SF₃⁻ + F dissociation channel of electron attachment to an isolated SF₄ molecule / CCSD(T)//ωB97X-D3(BJ) (remark: not checked against measurements) / thermochemical reaction threshold ΔE(0 K) 1.07 eV
gas-phase dissociative electron attachment e⁻ + AlMe(tBu) → AlMe + tBu⁻ / B2GP-PLYP-D3(BJ)//ωB97X-D3(BJ) (remark: not checked against measurements) / thermochemical reaction threshold ΔE(0 K) 1.48 eV
the gas-phase dissociative electron attachment e⁻ + Zr(OtBu) → Zr⁻ + OtBu / CCSD(T)//ωB97X-D3(BJ) (remark: not checked against measurements; an atom's spin-orbit lowering may be too small) / thermochemical reaction threshold ΔE(0 K) 4.81 eV
fragmentation of gaseous SnH₂(CF₃) into SnH₂ and CF₃⁻ upon electron capture / r2SCAN-D4//ωB97X-D3(BJ) (remark: not checked against measurements) / thermochemical reaction threshold ΔE(0 K) 0.14 eV
gas-phase DI channel e⁻ + RuHF₂ → 2e⁻ + RuHF⁺ + F / CCSD(T)//ωB97X-D3(BJ) (remark: not checked against measurements) / thermochemical reaction threshold ΔE(0 K) 13.77 eV
gas-phase dissociative ionization e⁻ + SiMe(OEt) → SiMe + OEt⁺ (rearranged) + 2 e⁻ / ωB97M-V//ωB97X-D3(BJ) (remark: not checked against measurements) / thermochemical reaction threshold ΔE(0 K) 10.99 eV
the gas-phase dissociative ionization e⁻ + AlCl2(OPh) → AlCl(OPh) + Cl⁺ + 2 e⁻ / ωB97M-V//ωB97X-D3(BJ) (remark: not checked against measurements) / thermochemical reaction threshold ΔE(0 K) 18.08 eV
gas-phase ion-pair formation e⁻ + SiH3(NEtMe) → SiH2(NEtMe)⁺ + H⁻ + e⁻ / CCSD(T)//ωB97X-D3(BJ) (remark: not checked against measurements) / thermochemical reaction threshold ΔE(0 K) 9.23 eV